Computed values

amorphous Al2O3 with 7.2 OH per nm², tetrakis(dimethylamido)molybdenum adsorbed on a full inhibitor layer of (dimethylamino)trimethylsilane (bound by SiMe3(NMe2) + H* → SiC3H9* + C2H7N; 2.7 per nm²), less one molecule per cell,, 1.11 nm² cell
functional: r2SCAN+rVV10
remark: one patch of a glass that a learned potential made; the slab has a lower form
closest H···Al contact, H of the molecule to Al of the surface: 2.93 Å
z(Mo, precursor) − z(top heavy atom, undisturbed layer): 0.9 Å
net molecular charge in the adsorbed state (Bader partitioning): 0.01 e